{"formula": "InGaZnO₄ in the amorphous phase", "case": "Ga atom (bonded to 4 O; 2.47 Å from the defect) at an O vacancy holding two H (charge +2; as one H on metal and a hydroxyl; the missing O was bonded to 1 In, 1 Ga and 1 Zn; nearest metals Zn at 1.9 Å, Ga at 2.0 Å, In at 2.5 Å, Ga at 2.7 Å and Ga at 3.1 Å)", "xc": "DFT-r2SCAN", "remark": "such values missed their lab check; a learned potential made the glass", "C_Q(⁷¹Ga) [MHz]": -12.4, "EFG asymmetry parameter η": 0.80}